DFT results

Mg₂SiO₄ (No. 227), +1% (110) biaxial strain / r2SCAN / ε_s 7.8; vs measured: unstrained Mg2SiO4 (forsterite, Pnma): static permittivity 6.5 (ceramic, at 1 MHz)
Y2Tl2SSe3 (P3m1) / r2SCAN / ε_s 21.7
Ba₃SrZn₄O₈ (No. 6) / r2SCAN / ε_s 18.2
K₂NaLiTeSe (No. 24) / PBEsol / ε_s 10.7
wurtz-stannite Cu₂ZnSiS₄, (001)-plane biaxial strain: +1.5%, cell clamped out of plane / PBEsol (remark: doubtful) / ε_s 9.9
CaAcGaO₄ (No. 107) / r2SCAN+D3(BJ) / ε_s 28.3
Ba₂Mg₂SeS₃ (No. 25) / r2SCAN / ε_s 13.1
InGeO₃ (No. 162) / LDA / ε_s 9.4
Cu₄ZrS₄ (No. 121), (110)-plane biaxial strain: +1.6%, cell clamped out of plane / PBEsol / ε_s 10.4
KTlTeSe4 (Cm), +0.8% biaxial strain in the (001) plane / PBEsol (remark: doubtful) / ε_s 30.9
TlIn₄Cl₂Br₃ (No. 12) / PBEsol (remark: doubtful) / ε_s 28.4
MgCu₂SiS₄ (No. 121) / PBEsol / ε_s 9.1
BaLa₂ZnSe₅ (No. 140) / PBEsol (remark: doubtful) / ε_s 22.6
CsRbBr2F2 (I4mm), at 1 GPa / r2SCAN / ε_s 7.8
half-Heusler LiZnAs (F-43m), at 1.5 GPa / PBEsol (remark: doubtful) / ε_s 17.2; vs measured: LiZnAs (zincblende, F-43m) at ambient pressure: static permittivity 10
SiGeO₄ (No. 82) / r2SCAN / ε_s 4.3